β-gallia (space group C2/m), Ni incorporated on the Ga sublattice, charge 0, spin 1/2, on the Ga site with 6 O at a mean 2.00 Å, about C1 symmetry, nucleus: Ni with 6 O at 1.89 to 2.12 Å, part of the defect and with the most spin; HSE06 hybrid DFT (remark: not checked against measurements); nickel-61 quadrupolar coupling constant CQ: -48.3 MHz; asymmetry parameter of the electric-field-gradient (EFG) tensor: 0.22
ZnO (zinc monoxide), Ni incorporated on the Zn sublattice, charge +1, spin 3/2, about C3v symmetry, nucleus: Ni with 4 O at 1.86 to 1.87 Å, part of the defect and with the most spin; DD-PBE0 on HSE06 geometries (remark: not checked against measurements); nickel-61 quadrupolar coupling constant CQ: -2.33 MHz
baddeleyite-type hafnium dioxide, Ni incorporated on the Hf sublattice, charge +1, spin 1/2, about C1 symmetry, nucleus: Ni with 6 O at 1.84 to 2.06 Å, part of the defect, 1.95 Å from the atom with the most spin; HSE06 hybrid DFT (remark: not checked against measurements; a lower, rearranged state exists; the ground state is unsure; the sign means little, as η is near 1); nickel-61 quadrupolar coupling constant CQ: -15.0 MHz; asymmetry parameter of the electric-field-gradient (EFG) tensor: 0.90